DFT results

Mo3Se3S2Te [P1] | DFT-r2SCAN (remark: doubtful) | m_e*: 0.73 m₀
PbB2SnO6 [R-3], +3% strain along the [0001] axis, no transverse cell relaxation | DFT-PBEsol (remark: without LO-TO splitting) | highest-frequency Γ mode without LO–TO splitting: 1201 cm⁻¹
Mg5Zn2O7 [I4/mmm] | DFT-PBEsol | bulk modulus B_0: 168 GPa
ordered In0.25Ga0.75P0.75Sb0.25 [P3m1], under 3 GPa | PBEsol+D3(BJ) (remark: without LO-TO splitting) | highest-frequency Γ mode without LO–TO splitting: 398 cm⁻¹
GaAl2N2P [Cm] | MS1 | mean density of states in a window of roughly ±0.4 eV centred on E_F: 0.063 states/eV per atom
Rb2YSbTe4 [P2/m] | DFT-HSE06 | computed smallest direct gap: 1.790 eV
Pb4CdSnSe6 [P-3m1] | DFT-PBEsol (remark: without LO-TO splitting) | highest-frequency Γ mode without LO–TO splitting: 157 cm⁻¹
La2WN4 [Fddd] | r2SCAN+D3(BJ) | mean atomic volume: 16.9 Å^3/atom
ordered Cd0.5Zn0.5Se [R3m], (0001) plane strained biaxially by -2% | Stillinger-Weber (force field) | mean atomic volume: 24.4 Å^3/atom
V4Nb3 [I4/mmm] | r2SCAN+SOC | mean density of states in a window of roughly ±0.2 eV centred on E_F: 1.612 states/eV per atom
RhCu4 [C2/m] | DFT-r2SCAN | mean density of states in a window of roughly ±0.4 eV centred on E_F: 0.571 states/eV per atom | frequency of the highest optical mode at Γ in the computed cell: 270.0 cm⁻¹
VTaNbIr [F-43m] | DFT-HSE06 (remark: doubtful) | Fermi-surface average of v_F: 3.134 10⁵ m/s